Simulation summary

Compound	Symmetry	Functional	Mean interatomic distance between gallium and its 6 nearest neighbouring atoms [Å]	Mean interatomic distance between aluminum and its 6 nearest neighbouring atoms [Å]
AlGaV2O8	C2/m	DFT (r2SCAN)	1.988	1.913
ordered Al1.5Ga0.5O3	Pc	DFT (r2SCAN)	2.008	1.927